With DFT (PBE), we obtain for the (110) surface of Heusler TiAlRu2 in Fm-3m (6.4 Å film) a theoretical band gap of 0.00 eV.
Calculations on a Pb-for-Al substitution (Pb_Al) (site 1 of 2) in YTiAl2O6 in R3 (doped with 25% lead) with TASK yield a net μ_spin per cell of 1 μ_B.
With DFT (r2SCAN), we obtain for a neutral native N interstitial (N_i) in LiNO3 in R-3c (30-atom host supercell) a net μ_spin per cell of 1 μ_B and a highest spin magnetic moment among all atomic sites of 0.193 μ_B.
With rev-vdW-DF2, we obtain for Sn2SiGe3 in P3m1 a mean density of states in a window of roughly ±0.4 eV centred on EF of 0.088 states/eV per atom.